Calculated properties

When a neutral nitrogen vacancy defect (Vac(N)) (site 2 of 4) in trigonal AlGa3N4 [P3m1, No. 156] (under +3% of biaxial strain in the (0001) plane, 32-atom cell) is calculated with HSE06 (remark: doubtful), the net spin moment of the cell is 0.500 μB and the largest spin moment on one atom is 0.027 μB.